{"compound": "clean (0001) facet of Ru", "system": "dichlorobis(cyclopentadienyl)hafnium adsorbed on a full inhibitor layer of bis(dimethylamino)dimethylsilane (bound by SiMe2(NMe2)2 → SiC6H17N2* + ½ H2; 1.9 per nm²), less one molecule per cell,, surface cell area 1.57 nm²", "method": "r²SCAN+rVV10", "remark": "not checked against measurements", "molecular ΔE_ads (negative for binding) [eV]": -1.23}
{"compound": "amorphous SiO2 with 4.1 OH per nm²", "system": "HfCl4 adsorbed on a full inhibitor layer of CF3COOH (bound by CF3COOH + OH* → C2O2F3* + H2O; 3.4 per nm²), 1.45 nm² cell", "method": "r²SCAN+rVV10", "remark": "not checked against measurements; one patch of a glass that a learned potential made; the slab has a lower form", "molecular ΔE_ads (negative for binding) [eV]": -0.77}
{"compound": "amorphous Si3N4 with 4.3 NH2 and 4.3 NH per nm²", "system": "butylsilane adsorbed, 1.16 nm² cell", "method": "r²SCAN+rVV10", "remark": "not checked against measurements; one patch of a glass that a learned potential made; the slab has a lower form", "molecular ΔE_ads (negative for binding) [eV]": -0.66}
{"compound": "amorphous Al2O3 with 7.2×10¹⁴ OH/cm²", "system": "trichloro(propyl)silane adsorbed, surface cell area 1.11 nm²", "method": "rev-vdW-DF2//r²SCAN+rVV10", "remark": "not checked against measurements; includes a surface proton's move; one patch of a glass that a learned potential made; the slab has a lower form", "molecular ΔE_ads (negative for binding) [eV]": -0.70}